Simulation summary

With HSE06, we obtain for Al1 As6 Ga5 In2 Sb2 [P3m1] (two widely spaced dopants) a calculated widest gap near the Fermi level of 0.261 eV and a calculated gap between filled and empty levels of 0.261 eV.